Computed values

We ran TM on orthorhombic Hg3 La1 Si1 in #42 and found that its calculated energy band gap is 0.00 eV.
We ran hybrid DFT (HSE06) on tetragonal Cd1 Mg2 S5 Zn2 in #119 (+3% biaxial strain parallel to (001)) and found that its calculated energy band gap is 3.24 eV.
When β-MoB in Cmcm (+2.4% biaxial strain in the (100) plane) is calculated with PBEsol+DMFT, the calculated energy band gap is 0.00 eV. As measured, unstrained MoB (β, Cmcm) has a band gap of 0 eV (metallic, no gap).
When tetragonal Be1 Cd1 Pb1 S4 Zn1 in #82 is calculated with hybrid DFT (HSE06), the calculated energy band gap is 1.71 eV.
When monoclinic C2 N3 Nb6 O1 in #8 (-1.2% biaxial strain parallel to (001)) is calculated with hybrid DFT (HSE06), the calculated energy band gap is 0.00 eV.
We ran hybrid DFT (HSE06) on tetragonal Cu1 Ir2 Mo1 in #139 and found that its calculated energy band gap is 0.00 eV.
When Ta2MoAsP2 in Amm2 is calculated with optB88-vdW, the calculated energy band gap is 0.00 eV.
We ran LDA (VWN) on Co2FeAl in Fm-3m (-3% biaxial strain in the (001) plane, other dimensions held) and found that its calculated energy band gap is 0.00 eV.
We ran MN15-L on tetragonal Mo1 N1 Zr1 in #129 and found that its calculated energy band gap is 0.00 eV.
We ran DFT (PBEsol) on monoclinic Hg1 S2 Te2 Zn3 in #8 and found that its calculated energy band gap is 0.22 eV.
We ran r²SCAN+SOC on trigonal C1 Cu1 Nb2 S2 in #156 (-0.5% biaxial strain parallel to (11-20)) and found that its calculated energy band gap is 0.00 eV.
When tetragonal Nb3 Sc2 Zn1 in #123 is calculated with r²SCAN+SOC, the calculated energy band gap is 0.00 eV.